Calculated properties

methylated amorphous SiO2 (a model of SiOCH), with 2.8 Si-CH3 and 1.4 OH per nm², reaction [C4H10O3P]* + Ru(PhEt)(Et-chd) → [C4H10O3P]Ru(PhEt)* + Et-chd (Ru(PhEt)(Et-chd) = (1-ethyl-1,4-cyclohexadiene)(ethylbenzene)ruthenium) at a full inhibitor layer of butylphosphonic acid (bound by BuPO3H2 + OH* → PC4H10O3* + H2O; 0.7 per nm²), 1.45 nm² cell, gas at 10 Pa / transition-state theory on optB88-vdW//r2SCAN+rVV10 (remark: not checked against measurements; from a constrained structure, not a true saddle; one patch of a glass that a learned potential made; the constraint may raise the top; the products lie above the transition state; the slab may have a lower form; with estimated vibrations) / log10 of the net rate per site in s⁻¹ at 150 °C, ignoring competing reactions: -27.6 / log10 of the net rate per site in s⁻¹ at 250 °C, ignoring competing reactions: -22.3 / log10 of the net rate per site in s⁻¹ at 350 °C, ignoring competing reactions: -18.7
bare Ru(0001), reaction Ru(chd)(CO)3 → Ru(chd)(CO)2* + CO* (Ru(chd)(CO)3 = tricarbonyl(1,3-cyclohexadiene)ruthenium) at a full inhibitor layer of butanethiol (bound by BuSH → C4H9S* + ½ H2; 5.7 per nm²), 1.57 nm² cell, gas at 10 Pa / transition-state theory on rev-vdW-DF2//r2SCAN+rVV10 (remark: not checked against measurements; a spectator ligand has slipped on or left its metal; from a constrained structure, not a true saddle; the inhibitors move aside, over an unknown barrier; the top may be a constrained point on the way into the layer; with estimated vibrations) / log10 of the net rate per site in s⁻¹ at 150 °C, ignoring competing reactions: -44.8 / log10 of the net rate per site in s⁻¹ at 250 °C, ignoring competing reactions: -36.6 / log10 of the net rate per site in s⁻¹ at 350 °C, ignoring competing reactions: -31.1